PBE gives KAu3Sn3 (space group Pmmn) a formation energy of -0.29 eV per atom. r2SCAN+U predicts that cesium hexachlorotungstate(V) (space group #15) (remark: the magnetic order is undecided) has a net magnetic moment of 0.12 μB per atom.